Q: What does r²SCAN+U ΔSCF, scaled to measurement give for KBa4B3N6 (space group R-3m)?
A: The estimated energy of Eu²⁺'s lowest 4f-5d absorption is 2.17 eV.